{"compound": "MnWI5", "space_group": "C2221", "method": "r2SCAN+U+rVV10", "ΔEf [eV atom⁻¹]": -0.43}
{"compound": "V2Ir7", "space_group": "No. 65", "method": "DFT-PBE", "computed bandgap energy [eV]": 0.00}
{"compound": "CoO(OH) (cobalt oxyhydroxide)", "space_group": "No. 31", "system": "treated as non-magnetic", "method": "r2SCAN+U", "crystallographic density Dx [g/cc]": 5.58, "observed": "CoO(OH) (R-3m): density = 4.6 g/cm³"}
{"compound": "KOs2O5(OH)", "space_group": "No. 9", "method": "a study of an altermagnet's splitting in HSE06 (with r2SCAN+rVV10's k-mesh correction)", "mean altermagnetic spin-splitting energy calculated with the HSE06 hybrid functional [eV]": 0.069}
{"compound": "CsLaMgTe2S", "space_group": "Cmcm", "method": "DFT-r2SCAN", "ΔEf [eV atom⁻¹]": -1.68}
{"compound": "BaHgIn3", "space_group": "I4mm", "method": "DFT-r2SCAN", "net magnetic moment μ [μB per atom]": 0.00}
{"compound": "LiCr2F6", "space_group": "No. 15", "method": "DFT-r2SCAN", "crystallographic density Dx [g/cc]": 3.78, "cohesive energy [eV atom⁻¹]": 4.53}
{"compound": "KFe2Cr2Se5", "space_group": "No. 160", "method": "DFT-r2SCAN", "maximum magnetic moment on an individual atom [μB]": 3.09, "saturation magnetic polarisation Js [T]": 0.00, "absolute DOS spin polarization at EF [%]": 0.0, "magnetic energy difference ΔE = E_other − EFM (lowest-energy other order) [meV per magnetic atom]": -20}
{"compound": "I2O5 (iodine pentoxide)", "space_group": "No. 7", "method": "r2SCAN+D4", "atomic volume [Å³ per atom]": 15.7}
{"compound": "Ca2(CN2)F2", "space_group": "No. 164", "method": "DFT-r2SCAN", "G-modulus [GPa]": 20, "elastic modulus [GPa]": 55}
{"compound": "MgSn2F6", "space_group": "No. 43", "method": "DFT-r2SCAN", "atomic volume [Å³ per atom]": 21.1}
{"compound": "K2CoO3", "space_group": "No. 12", "method": "r2SCAN+U", "crystallographic density Dx [g/cc]": 3.01, "E_hull (compound itself excluded from the hull) [meV per atom]": 52}